DFT results

formula, symmetry, system, method, remark, result
CdSc3Ag2, P4/mmm, -, TPSS, -, average volume per atom 20.5 Å^3/atom
In4AlP3Sb2, Imm2, at 8 GPa, HSE06, without LO-TO splitting, maximum zone-center phonon frequency (no LO-TO splitting) 435 cm⁻¹